According to r2SCAN+rVV10, BiBa (C2/m, monoclinic) has a DOS at the Fermi level of 0.18 per eV per atom.